compound, space group, system, functional, remark, total spin moment per cell [μB], maximum atom-resolved spin moment [μB]
AuKF4, I4/mcm, "substitutional O impurity at the F site, 1 in 16", DFT (PBE), -, 1, 0.683
hexagonal GaS, -, "neutral antisite Ga on the S sublattice, 32-atom cell", DFT (LDA), "doubtful: the moment doesn't fit the electron count, so bands are partly filled on this k-mesh", 0.555, 0.172
cubic SrF2, Fm-3m, "substitutional S impurity at the F site, 1 in 16", DFT (LDA), -, 1, 0.471
β-Si3N4, -, "substitutional Sb impurity at the Si site, 1 in 12", PBE+D3(BJ), doubtful, 0.500, 0.242
ordered Mg0.5Zn0.5SiO3, R3, "substitutional vanadium impurity at the Si site (site 1 of 2), 7.14% V", DFT (PBEsol), -, 1, 0.762
InAlN2, P3m1, "C substituting for N (next to 1 Al and 3 In), 5.56% C", DFT (PBEsol), "doubtful: the moment doesn't fit the electron count, so bands are partly filled on this k-mesh", 0.778, 0.205
VGaMg2P4, I-4, "neutral antisite vanadium on the Mg sublattice (site 1 of 2), 32-atom cell", DFT (LDA), -, 2.926, 1.856
ordered BaZr0.5Ti0.5O3, P4mm, "neutral H at an interstitial site, 30-atom cell", revPBE, doubtful, 0.259, 0.073
TiSnO4, I-4m2, "Ga substituting for Sn, 1 in 5", DFT (PBE), -, 1, 0.243
ordered Mg2Ge0.5Si0.5O4, P3m1, "neutral Mg vacancy (site 1 of 2), 28-atom cell", DFT (PBEsol), -, 2, 0.305
GaScCu2O4, P-3m1, "substitutional Ti impurity at the Ga site, 1 in 4", DFT (PBEsol), "doubtful: the moment doesn't fit the electron count, so bands are partly filled on this k-mesh", 0.875, 0.552
Sn3Zn2HgP6, P-4m2, "substitutional Ga impurity at the Sn site (site 2 of 2), 1 in 6", DFT (r2SCAN), doubtful, 0.014, 0.001
ordered MoS0.5Se1.5, P3m1, "neutral Mo vacancy (next to 3 S and 3 Se), 24-atom cell", DFT (LDA), -, 0.004, 0.000
ZnAl2O4 spinel, Fd-3m, "neutral Zn vacancy, 28-atom cell", DFT (r2SCAN), -, 2, 0.407
AlGa2ScO6, Cm, "neutral Ga vacancy (site 1 of 2), 30-atom cell", DFT (LDA), doubtful, 3, 0.729
FeBiSc2O6, R3, "substitutional Pb impurity at the Fe site, 1 in 4", DFT (PBEsol), -, 14, 3.839